Computed values

[r2SCAN meta-GGA] monoclinic TiBaSiO₅ (Cc): ρ_calc = 4.67 g/cm³, crystal binding energy relative to isolated atoms = 6.43 eV per atom
[r2SCAN+rVV10] tetragonal vanadium(III) oxybromide (P4/mmm): ρ_calc = 4.67 g/cm³, formation energy with respect to competing phases = 377 meV atom⁻¹, crystal binding energy relative to isolated atoms = 4.73 eV per atom, density of states at the Fermi level = 0.54 per eV per atom [lab value: VOBr (Pmmn): density = 4.53 g/cm³ (X-ray density)]
[vdW-DF-cx] orthorhombic TiPb₂O₄ (Imm2): ρ_calc = 8.12 g/cm³
[PBE+U] rhombohedral Mn₂NiF₆ (R3): ρ_calc = 3.63 g/cm³
[r2SCAN meta-GGA] tetragonal Re₂RbCsO₈ (I4̄): ρ_calc = 4.94 g/cm³, formation energy with respect to competing phases = 4 meV atom⁻¹, crystal binding energy relative to isolated atoms = 5.32 eV per atom
[r2SCAN meta-GGA] rhombohedral Tl₇Cs (R3̄m): ρ_calc = 9.24 g/cm³, formation energy with respect to competing phases = 58 meV atom⁻¹, crystal binding energy relative to isolated atoms = 1.93 eV per atom, density of states at the Fermi level = 0.44 per eV per atom
[r2SCAN meta-GGA] BaPt2Sb2 (P4/nmm): ρ_calc = 10.52 g/cm³, formation energy with respect to competing phases = -26 meV atom⁻¹, crystal binding energy relative to isolated atoms = 4.59 eV per atom, density of states at the Fermi level = 0.55 per eV per atom
[r2SCAN+rVV10] cubic InPo (Pm3̄m): ρ_calc = 8.85 g/cm³, crystal binding energy relative to isolated atoms = 2.58 eV per atom, density of states at the Fermi level = 0.67 per eV per atom
[r2SCAN meta-GGA] Mg3Cu2Sn3 (P3m1): ρ_calc = 5.36 g/cm³, formation energy with respect to competing phases = 72 meV atom⁻¹, crystal binding energy relative to isolated atoms = 2.96 eV per atom, density of states at the Fermi level = 0.30 per eV per atom
[r2SCAN meta-GGA] tetragonal InAgSiS₄ (I4̄): ρ_calc = 3.71 g/cm³, formation energy with respect to competing phases = 2 meV atom⁻¹, crystal binding energy relative to isolated atoms = 3.77 eV per atom
[r2SCAN meta-GGA] orthorhombic TlPd₅P₃ (Cmcm): ρ_calc = 8.92 g/cm³, formation energy with respect to competing phases = 80 meV atom⁻¹, crystal binding energy relative to isolated atoms = 4.01 eV per atom, density of states at the Fermi level = 0.40 per eV per atom
[r2SCAN meta-GGA] Y4Ge2C (I4/mmm): ρ_calc = 5.11 g/cm³, formation energy with respect to competing phases = 35 meV atom⁻¹, crystal binding energy relative to isolated atoms = 5.35 eV per atom, density of states at the Fermi level = 0.07 per eV per atom
[r2SCAN+rVV10] vacancy-ordered double perovskite PdCs₂I₆: ρ_calc = 5.24 g/cm³, formation energy with respect to competing phases = -29 meV atom⁻¹, crystal binding energy relative to isolated atoms = 2.58 eV per atom
[r2SCAN+rVV10] trigonal Sc₂YI₄Br₂ (P3̄m1): ρ_calc = 4.94 g/cm³, formation energy with respect to competing phases = 78 meV atom⁻¹, crystal binding energy relative to isolated atoms = 3.86 eV per atom, density of states at the Fermi level = 0.66 per eV per atom
[r2SCAN meta-GGA] rhombohedral sodium trioxovanadate(V) (R3̄): ρ_calc = 3.58 g/cm³, formation energy with respect to competing phases = 48 meV atom⁻¹, crystal binding energy relative to isolated atoms = 5.31 eV per atom [lab value: NaVO3 (β, metamunirite, Pnma): density = 2.92 g/cm³ (calculated from unit cell, X-ray)]
[r2SCAN+rVV10] tetragonal NO₂AgF₄ (I4/m): ρ_calc = 2.56 g/cm³, crystal binding energy relative to isolated atoms = 2.94 eV per atom